Task: estimate the r2SCAN meta-GGA result for Ni24Co3Ge5 (space group Pm-3m, cubic).
Answer: modulus of rigidity 94 GPa and elastic modulus 245 GPa

Q: What does r2SCAN meta-GGA give for Na7NbO6 (space group P213)?
A: The modulus of rigidity is 22 GPa and the elastic modulus is 58 GPa.

Task: estimate the r2SCAN meta-GGA result for MgB2C2 (space group Cmce, orthorhombic).
Answer: modulus of rigidity 112 GPa and elastic modulus 274 GPa

Q: What does r2SCAN+U give for Mn2GeWO6 (space group P1)?
A: The modulus of rigidity is 55 GPa and the elastic modulus is 147 GPa.